Calculated properties

BiPtBa (Imma, no. 74)
functional: r2SCAN+rVV10
volume per atom: 31.1 Å3/atom

TiRh5Ga2 (I4/mmm)
functional: r²SCAN
ħω_p: 3.04 eV
rms band velocity at the Fermi level: 2.65 ×10⁵ m/s
resistivity–mean free path product (ρλ): 17.3 ×10⁻¹⁶ Ω m²
plasma frequency along the direction where it is lowest: 2.46 eV
maximum plasma frequency: 3.29 eV
resistivity–mean free path product along the best axis: 14.8 ×10⁻¹⁶ Ω m²